First-principles data

Task: estimate the r2SCAN+rVV10 result for Zr₅TlB₈Bi in P-6m2.
Answer: elongation of the equilibrium crystal shape 1, flatness of the Wulff construction 7.31, Wulff area fraction of the main facet family 77 % and area-weighted mean surface energy from the Wulff construction 0.82 J/m^2

Q: What does r2SCAN give for CdLi₂GeO₄ in I-42m?
A: The heat of formation is -1.9 eV per atom.

Q: What does LDA give for Pd5PbBi in Cm?
A: The cell volume per atom is 17 A^3/atom.

Q: What does the study of adsorption in BEEF-vdW (on RPBE's structures) give for a (0001)-oriented surface of Cu₂IrRu in P-3m1 (slab: large)?
A: The Bayesian error estimate σ for the adsorption energy of oxygen (BEEF-vdW) is 0.24 eV, the BEEF-vdW uncertainty in the adsorption energy of CO is 0.12 eV and the standard deviation of E_ads(O) − E_ads(CO) over the BEEF-vdW ensemble is 0.20 eV.

Task: estimate the r2SCAN+rVV10 result for Ti₂GaKO₆ in Cmcm.
Answer: net magnetization 0.0 μ_B/atom

Task: estimate the HSE06 result for NbBa₃RbO₆ in R-3c.
Answer: computed E_g^dir 4.84 eV

Task: estimate the r2SCAN+U result for CsCuMo2O8 in P-3.
Answer: cell volume per atom 17 A^3/atom

Task: estimate the r2SCANh result for NaZn₅V₅O₂₁S in P1.
Answer: cell volume per atom 13 A^3/atom